Ta₈W₇Au₆ intermetallic [#69], (100) surface
functional: learned potential, on a structure that it relaxed and DFT didn't
adsorption energy of H by a learned potential, on a structure that it relaxed and DFT didn't: -1.06 eV

ZnGaIr₄Te₄ (zinc gallium iridium telluride) [#164], (0001) surface, slab: large
functional: learned potential, on a structure that it relaxed and DFT didn't
adsorption energy of H by a learned potential, on a structure that it relaxed and DFT didn't: 0.23 eV
adsorption energy of OOH by a learned potential, on a structure that it relaxed and DFT didn't: 4.41 eV
adsorption energy of H less that of OOH by a learned potential, on a structure that it relaxed and DFT didn't: -4.18 eV

Ni₅Cd₂GeB₂ [#127], (110) surface, slab: large
functional: learned potential, on a structure that it relaxed and DFT didn't
adsorption energy of H by a learned potential, on a structure that it relaxed and DFT didn't: -0.16 eV
adsorption energy of CO by a learned potential, on a structure that it relaxed and DFT didn't: -0.94 eV
adsorption energy of H less that of CO by a learned potential, on a structure that it relaxed and DFT didn't: 0.78 eV

Heusler Cu₂TiIn, (110) surface, slab: large
functional: learned potential, on a structure that it relaxed and DFT didn't
adsorption energy of H by a learned potential, on a structure that it relaxed and DFT didn't: -0.65 eV

Hf₃TiC₄ (hafnium titanium carbide) [#166], (011̄8) surface, slab: large
functional: learned potential, on a structure that it relaxed and DFT didn't
adsorption energy of H by a learned potential, on a structure that it relaxed and DFT didn't: -0.70 eV
adsorption energy of N by a learned potential, on a structure that it relaxed and DFT didn't: -0.19 eV
adsorption energy of H less that of N by a learned potential, on a structure that it relaxed and DFT didn't: -0.50 eV

LiNi₈Si₈Te₈ [#166], (0001) surface, slab: large
functional: learned potential, on a structure that it relaxed and DFT didn't
adsorption energy of H by a learned potential, on a structure that it relaxed and DFT didn't: 0.89 eV

Hf₇Pd₃₅Te₁₂ (hafnium palladium telluride) [#139], (001) surface
functional: learned potential, on a structure that it relaxed and DFT didn't
adsorption energy of H by a learned potential, on a structure that it relaxed and DFT didn't: 0.65 eV

eta-Mo₃Ni₃C, (111) surface
functional: learned potential, on a structure that it relaxed and DFT didn't
adsorption energy of H by a learned potential, on a structure that it relaxed and DFT didn't: -0.77 eV
adsorption energy of OH by a learned potential, on a structure that it relaxed and DFT didn't: -1.09 eV
adsorption energy of H less that of OH by a learned potential, on a structure that it relaxed and DFT didn't: 0.31 eV

Ir₂SnTe (iridium tin telluride) [#187], (101̄0) surface, slab: large
functional: learned potential, on a structure that it relaxed and DFT didn't
adsorption energy of H by a learned potential, on a structure that it relaxed and DFT didn't: -0.63 eV
adsorption energy of O by a learned potential, on a structure that it relaxed and DFT didn't: 1.51 eV
adsorption energy of H less that of O by a learned potential, on a structure that it relaxed and DFT didn't: -2.15 eV

WGe2 [I4/mmm], (001) surface, slab: large
functional: learned potential, on a structure that it relaxed and DFT didn't
adsorption energy of H by a learned potential, on a structure that it relaxed and DFT didn't: -0.25 eV
adsorption energy of CO by a learned potential, on a structure that it relaxed and DFT didn't: -0.45 eV
adsorption energy of H less that of CO by a learned potential, on a structure that it relaxed and DFT didn't: 0.20 eV

HfTaC₂ (hafnium tantalum carbide) [#129], (001) surface, slab: large
functional: learned potential, on a structure that it relaxed and DFT didn't
adsorption energy of H by a learned potential, on a structure that it relaxed and DFT didn't: 0.21 eV

WFe₄₂Ge₁₃As₂ [#107], (001) surface, slab: large
functional: learned potential, on a structure that it relaxed and DFT didn't
adsorption energy of H by a learned potential, on a structure that it relaxed and DFT didn't: -0.09 eV
adsorption energy of S by a learned potential, on a structure that it relaxed and DFT didn't: -0.11 eV
adsorption energy of H less that of S by a learned potential, on a structure that it relaxed and DFT didn't: 0.02 eV